DFT results

monoclinic Ni<sub>2</sub>Pd<sub>5</sub>Au<sub>5</sub> (space group C2/m, No. 12)
functional: DFT-r2SCAN
magnitude of the Ni spin magnetic moment with spin-orbit coupling: 1.09 μB
total spin moment M<sub>spin</sub> with spin–orbit coupling (SOC): 2.53 μB per formula unit

orthorhombic Pd<sub>5</sub>PtIn<sub>2</sub> (space group Pbam, No. 55)
functional: DFT-r2SCAN
interband part of Im ε(ω) at a photon energy of 0.5 eV: 38
interband part of Im ε(ω) at a photon energy of 0.75 eV: 27
interband part of Im ε(ω) at a photon energy of 1 eV: 26
interband part of Im ε(ω) at a photon energy of 1.25 eV: 25
interband part of Im ε(ω) at a photon energy of 1.5 eV: 31
interband part of Im ε(ω) at a photon energy of 2 eV: 29

monoclinic CsThReN<sub>4</sub> (space group P2<sub>1</sub>/m, No. 11)
functional: DFT-r2SCAN
energy separation between the two highest valence bands: 0.05 eV

tetragonal HoCr<sub>2</sub>Si<sub>2</sub> (space group I4/mmm, No. 139)
functional: DFT-r2SCAN
dip position in the reflection spectrum: 460 nm
reflectance at the local minimum of the reflection spectrum: 40 %

rhombohedral In<sub>5</sub>Cl<sub>9</sub> (space group R-3c, No. 167)
functional: r2SCAN+rVV10
NN In–Cl separation: 2.43 Å

monoclinic AcTiO<sub>2</sub>N (space group P2<sub>1</sub>, No. 4)
functional: DFT-r2SCAN
NN Ti–N separation: 1.84 Å
NN Ti–O separation: 1.99 Å
NN Ac–O separation: 2.56 Å

C6S4I4 (space group P-1)
functional: r2SCAN+rVV10
mean atomic volume: 24 Å3/atom

Ca3Au7Si4 (space group Imm2)
functional: DFT-r2SCAN
Bader partial charge averaged over Ca sites: 1.44 e
Bader partial charge averaged over Au sites: -0.75 e
Bader partial charge averaged over Si sites: 0.24 e

trigonal CeMo<sub>2</sub>O<sub>8</sub> (space group P-3m1, No. 164)
functional: DFT-HSE06
calculated energy gap: 3.7 eV

ScNbAs (space group P4/nmm)
functional: DFT-r2SCAN
ΔE<sub>f</sub>: -1.0 eV per atom

monoclinic Na<sub>2</sub>Cu<sub>2</sub>CrSe<sub>4</sub> (space group C2/m, No. 12)
functional: r2SCAN + spin-orbit coupling
MAE density: 0.083 MJ/m³
E<sub>MAE</sub>: 0.093 meV per magnetic atom
spin magnetization μ₀M: 0.18 T

orthorhombic BaPtS<sub>2</sub> (space group Cmcm, No. 63)
functional: r2SCAN+rVV10
NN Pt–S separation: 2.37 Å
NN Ba–S separation: 3.13 Å

monoclinic Ca<sub>2</sub>P<sub>2</sub>O<sub>7</sub> (space group P2<sub>1</sub>/c, No. 14)
functional: DFT-HSE06
calculated energy gap: 7.5 eV
expt.: Ca2P2O7 (phase not stated): optical gap 8.3 eV

Cs2RbK3F6 (space group C2/m)
functional: r2SCAN shifted to the HSE06 gap
static index of refraction (electronic only): 1.46
ε<sub>∞</sub>: 2.12
real refractive index (589 nm): 1.47
birefringence in the long-wavelength limit: 0.003
optical birefringence at 589 nm: 0.004
V-number: 85

monoclinic Sc<sub>6</sub>C<sub>2</sub>PSe<sub>3</sub> (space group C2/m, No. 12)
functional: DFT-r2SCAN
interband part of Im ε(ω) at a photon energy of 0.5 eV: 2.7
interband part of Im ε(ω) at a photon energy of 0.75 eV: 0.73
interband part of Im ε(ω) at a photon energy of 1 eV: 0.51
interband part of Im ε(ω) at a photon energy of 1.25 eV: 0.60
interband part of Im ε(ω) at a photon energy of 1.5 eV: 1.0
interband part of Im ε(ω) at a photon energy of 2 eV: 8.5

orthorhombic SrCaCu<sub>10</sub> (space group Pmmm, No. 47)
functional: DFT-r2SCAN
mean atomic volume: 15 Å3/atom

triclinic Na<sub>2</sub>HP<sub>3</sub>O<sub>9</sub> (space group P-1, No. 2)
functional: DFT-r2SCAN
elastic modulus c<sub>24</sub>: -2.4 GPa
elastic modulus c<sub>25</sub>: -0.3 GPa
elastic modulus c<sub>26</sub>: 2.1 GPa
elastic modulus c<sub>34</sub>: 0.9 GPa
elastic modulus c<sub>35</sub>: 1.7 GPa
elastic modulus c<sub>36</sub>: -0.9 GPa

orthorhombic CuAg<sub>6</sub>Zn<sub>5</sub> (space group Immm, No. 71)
functional: DFT-r2SCAN
unscreened Drude plasma energy: 8.80 eV
minimum principal-axis bare plasma energy ħω_p,min: 8.40 eV
−ε′/ε″ (633 nm): 3.2
solar energy absorption of an opaque layer: 15 %
visible light transmission (VLT) through a 10 nm film: 41 %
hyperbolic bandwidth: 0.00 eV

cubic ScMgAg<sub>2</sub> (space group Fm-3m, No. 225)
functional: DFT-r2SCAN
interband part of Im ε(ω) at a photon energy of 3 eV: 5.6
interband part of Im ε(ω) at a photon energy of 5 eV: 9.4

monoclinic Cu<sub>2</sub>Ag<sub>7</sub> (space group C2/m, No. 12)
functional: DFT-r2SCAN
Re ε<sub>r</sub> at 633 nm wavelength: -15
optical dielectric constant (imaginary part, 633 nm): 2.0

monoclinic BaTbMn<sub>2</sub>O<sub>6</sub> (space group P2<sub>1</sub>/c, No. 14)
functional: r2SCAN+U
O 2p PDOS per atom integrated over occupied states: 5.1
DOS-weighted average of E − E<sub>F</sub> over occupied O 2p states: -3.41 eV

Sc2Pt5Zn (space group Pbam)
functional: DFT-r2SCAN
Re ε<sub>r</sub> at 633 nm wavelength: 14
optical dielectric constant (imaginary part, 633 nm): 44

monoclinic ZnInGaTe<sub>2</sub>Se<sub>2</sub> (space group C2, No. 5)
functional: r2SCAN+rVV10
average Bader volume per Zn atom: 16.1 Å³
average Bader volume per In atom: 22.5 Å³
average Bader volume per Ga atom: 16.2 Å³
average Bader volume per Te atom: 39.7 Å³
average Bader volume per Se atom: 33.5 Å³

Mn7ZnN2 (space group P4/mmm)
functional: DFT-r2SCAN
electric field gradient (EFG) V<sub>zz</sub> at zinc nuclei: 0.33 ×10²¹ V/m²
asymmetry parameter η of the Zn EFG tensor: 0.00
Zn quadrupolar coupling constant C<sub>Q</sub> (absolute value): 0.962 MHz
frequency of the uppermost Zn NQR line: 0.289 MHz
electric field gradient (EFG) V<sub>zz</sub> at nitrogen nuclei: -1.09 ×10²¹ V/m²
asymmetry parameter η of the N EFG tensor: 0.00